First-principles data

1. SiH (P-3m1, No. 164), freestanding sheet, 5 layers: r2SCAN+D3(BJ) EA 3.00 eV
2. YScSi2O7 (C2, No. 5), Ga_Si, 1 in 6: DFT (PBEsol) (remark: doubtful: it includes the strain energy of another functional's geometry) substitution energy E_sub 5.69 eV